Calculated properties

- the reaction CH3CH* → CH2CH* + H* on Al-terminated NiAl(100): RPBE//rev-vdW-DF2 activation barrier from the adsorbed reactant 1.13 eV
- (101)-oriented α-cristobalite SiO<sub>2</sub> with 4.9 × 10¹⁴ surface Cl atoms/cm², O atom (in O3; bonded to O, and to Cl of the surface) of reacted O3 (turned into ClO3 (with Cl from the slab, on Si)), surface coverage 0.61 nm⁻²: PBEsol ΔSCF on r2SCAN+rVV10 geometries (remark: not checked against measurements; other products may be lower; less sure, as electrons probably drifted into a level that the hole pulls down) core-level O 1s binding-energy shift (relative to O bonded to O in gaseous O3) -0.58 eV
- bare Ag(111) following fluorine adsorption, 6.9 × 10¹⁴ cm⁻² F added, reaction 1/2 F2(g) → F(surface), periodic surface cell, 0.86 nm² in area: RPBE//r2SCAN+rVV10 (remark: r2SCAN+rVV10 missed its lab check) mean reaction energy (from zero up to this coverage) -2.06 eV, mean reaction energy (from 4.6 per nm² up to this coverage) -1.77 eV
- zinc-blende GaAs (F-43m), Be on Ga's site next to S on As's site, in its lowest form at each charge: r²SCAN relaxation volume (charge 0) -16.2 Å³, slope of the formation energy with tensile biaxial strain in the (001) plane (charge 0) 84 meV/%, slope of the formation energy with tensile strain under uniaxial stress along [110] (charge 0) 41 meV/%
- 6-atom Mn nanocluster on a single-layer 1T-HfS<sub>2</sub> nanosheet, lowest in energy among the heaped or upright isomers: r2SCAN+rVV10 shortest Mn-Mn distance within the cluster 2.54 Å, shortest distance to a surface S atom 2.26 Å, net Bader charge on the cluster 2.97 e, net Hirshfeld spin moment on the cluster 0.1 μB, adhesion energy against the free cluster frozen in this shape (positive if bound) 7.15 eV
- bixbyite indium oxide, Mg<sub>In</sub>–V<sub>O</sub> pair, In sublattice position coordinated by 6 O atoms, mean separation 2.19 Å, total spin magnetization 1 μB (charge state +2), 0 μB (charge state +1), metastable state of the +1 defect: HSE06 mass-weighted displacement ΔQ between the charge states (+2/+1) 2.80 amu^½ Å, largest displacement of an atom between the charge states (+2/+1) 0.32 Å
- the reaction Ir(EtCp)(cod)* → Ir(cyclo[CCH2CH2CHCHCH2CH2CH])(EtCp)* + H* on Ir(211) precovered with 7.7 O per nm², 1.82 nm² cell, cod: 1,5-cyclooctadiene: r2SCAN+rVV10//rev-vdW-DF2 (remark: the same calculation in rev-vdW-DF2 missed its lab check on clean surfaces' barriers; the barrier may be too high, as the path starts above the reactants' lowest state; any barrier to entering the layer is left out) energy of the transition state relative to the gas-phase reactant -0.84 eV
- 4H-silicon carbide (#186), Mo<sub>i</sub> center, 4H polytype, charge +3, spin 3/2, about C3v symmetry, nucleus: Si with 4 C at 1.76 to 2.06 Å and 1 Mo at 2.27 Å, 2.27 Å from the atom with the most spin, mean of 3 alike: HSE06 (remark: the ground state is unsure; the isotropic part lacks core polarization) isotropic ²⁹Si hyperfine coupling a 13.8 MHz, axial ²⁹Si hyperfine coupling b (A∥ = a + 2b) 0.70 MHz
- reaction 1/3 [CuCl]3(g) + 1/2 CH3CH2OH(g) → Cu(s) + 1/2 CH3CHO(g) + HCl(g): r2SCAN+rVV10//rev-vdW-DF2 (remark: this method missed its lab check, putting depositions too far uphill) electronic reaction energy 0.17 eV, reaction free energy with each gas at 1 bar (200 °C) -0.34 eV, reaction free energy with each gas at 1 bar (300 °C) -0.42 eV, reaction free energy with each gas at 1 bar (400 °C) -0.51 eV
- RuAl (Pm-3m), randomly placed F atoms on Ru sites, 11.8 per 100 lattice sites, or 24% of the Ru sites, atoms at rest, averaged over directions: r2SCAN + Kubo-Greenwood on PBEsol geometries (remark: the lattice partly rebuilt itself on relaxing) residual resistivity 158 μΩ cm, residual resistivity per defect concentration 13 μΩ cm per % of sites
- hydroxylated m-HfO<sub>2</sub>(-111) with 2.3 terminal OH, 2.3 bridging OH and 2.3 H<sub>2</sub>O per nm², surface O atom (bonded to H and Hf, and to Mg of the adsorbate; 0.2 Å below the adsorbate-free surface's top heavy atom) beside the adsorbed product of the step O-H* + MgCp2 → O-Mg(C5H5)* + CpH, surface coverage 0.76 nm⁻²: r2SCAN+rVV10 (remark: the product may have lower forms) bond length O-H 0.96 Å, bond length O-Hf 2.13 Å, bond length O-Mg (to the adsorbate) 1.96 Å
- the gas-phase abstraction W(CH3)6 + CH3 → W(CH2)(CH3)5 + CH4: PBE0-D3(BJ)//ωB97X-D3(BJ) (remark: the same calculation in ωB97M-V missed its lab check on activation energies) activation enthalpy at 298 K (from separated reactants, doublet path) 16.4 kJ/mol